Simulation summary

* Sc5Ag4Zn [P4/mmm]: r²SCAN+D3(BJ) volume 19.2 Å³/atom
* Na2CO3 [P63/mmc], (0001) biaxial strain, ε = -1%: evGW@r²SCAN calculated smallest direct gap 7.211 eV
* La2AsPO8 [I-4]: HSE06 lattice constant a 5.094 Å, lattice constant c 11.86 Å, density 5.522 g/cm³, mean distance to the nearest neighbour 1.763 Å, shortest distance from P to its first shell of neighbours 1.547 Å, longest distance from P to its first shell of neighbours 1.547 Å
* CS2 [Pbcn], at 0.5 GPa: EV93 (remark: doubtful) electron effective mass 1.58 m_e
* SrPb5Te6 [C2/m]: HSE06 volume 35.2 Å³/atom
* Y3Ag4Al2 [C2/m]: optPBE-vdW volume 22.1 Å³/atom
* Ni2Ge3Si [Aem2]: r2SCAN longest distance from Ge to its first shell of neighbours 3.124 Å
* Pb3Sc2O6 [I4/mmm]: WC electron effective mass 0.39 m_e